Calculated properties

MnNiP2S6 (space group C2) by DFT-LDA → lowest optical phonon at the zone centre (negative if imaginary) 98.46 cm⁻¹
ordered In0.5Ga0.5N (space group P-4m2), +1% biaxial strain parallel to (001) by DFT-LDA → lowest optical phonon at the zone centre (negative if imaginary) 148.4 cm⁻¹
cubic Ag2O (space group Pn-3m) by DFT (PBE) → lowest optical phonon at the zone centre (negative if imaginary) 44.65 cm⁻¹
ReSeTe, isolated sheet, at the lattice parameters of WSeTe by DFT (PBE) → lowest optical phonon at the zone centre (negative if imaginary) 90.88 cm⁻¹
YSc2N3 (space group Immm) by SevenNet-l3i5 (machine-learned potential) → lowest optical phonon at the zone centre (negative if imaginary) 180.4 cm⁻¹
ZrGa2-type TiAl2, ε_[100] = -1.2%, uniaxial by MEAM (force field) → lowest optical phonon at the zone centre (negative if imaginary) 187.1 cm⁻¹
Ga4P2AsSb (space group R3m) by GFN1-xTB (tight binding) → lowest optical phonon at the zone centre (negative if imaginary) 21.09 cm⁻¹
Al3As2Sb (space group P3m1) by DFT (PBEsol) → lowest optical phonon at the zone centre (negative if imaginary) 50.69 cm⁻¹
HfWSi2 (space group P4/mmm) by PET-OMAD-S (machine-learned potential) → lowest optical phonon at the zone centre (negative if imaginary) 42.20 cm⁻¹
Ti3Sn (space group Fm-3m) by DFT (PBE) → lowest optical phonon at the zone centre (negative if imaginary) 152.6 cm⁻¹
Mg4HfTiS8 (space group P2221) by MACE-MPA-0+D3(BJ) (machine-learned potential) → lowest optical phonon at the zone centre (negative if imaginary) 42.26 cm⁻¹
ScBiSe2Te, isolated sheet by PET-OMAD-S (machine-learned potential) → lowest optical phonon at the zone centre (negative if imaginary) 43.30 cm⁻¹
CaF2-type PtGa2 by DFT (PBEsol) → lowest optical phonon at the zone centre (negative if imaginary) 154.0 cm⁻¹
ordered Cd0.5Zn0.5Se (space group R3m), +3% biaxial strain parallel to (0001) by PW91 → lowest optical phonon at the zone centre (negative if imaginary) 43.72 cm⁻¹
GeAl2HfO6 (space group P4/mmm) by DFT (PBE) → lowest optical phonon at the zone centre (negative if imaginary) -236.4 cm⁻¹, mean electronic relative permittivity 6.946, long-wavelength refractive index (mean over directions) 2.636, birefringence (extraordinary less ordinary index) -0.151
ScAlN2 (space group P3m1) by DFT (PBEsol) → lowest optical phonon at the zone centre (negative if imaginary) 207.1 cm⁻¹, mean electronic relative permittivity 5.936
In2Ga2Sb3As (space group Pmm2) by PET-MAD-S 1.6 (machine-learned potential) → lowest optical phonon at the zone centre (negative if imaginary) 45.61 cm⁻¹
Ti2NbN3 (space group C2/m) by PET-MAD-S 1.6 (machine-learned potential) → lowest optical phonon at the zone centre (negative if imaginary) 105.5 cm⁻¹
KMgSb (space group P4/nmm) by PET-OMat-S (machine-learned potential) → lowest optical phonon at the zone centre (negative if imaginary) 73.49 cm⁻¹
Co2ZnAs (space group Fm-3m) by DFT (PBEsol) → lowest optical phonon at the zone centre (negative if imaginary) 179.9 cm⁻¹
ordered SnS0.5Te0.5 (space group P4/mmm), under an applied pressure of 0.5 GPa by RPBE → lowest optical phonon at the zone centre (negative if imaginary) -121.3 cm⁻¹
CTi2O6 (space group C222) by SevenNet-0 (machine-learned potential) → lowest optical phonon at the zone centre (negative if imaginary) 21.91 cm⁻¹
hexagonal close-packed Zr by DFT (PBE) → lowest optical phonon at the zone centre (negative if imaginary) 75.34 cm⁻¹
Hg5Se4Te (space group I-4m2), -2% uniaxial strain along [001] by DFT (PBEsol) → lowest optical phonon at the zone centre (negative if imaginary) 15.06 cm⁻¹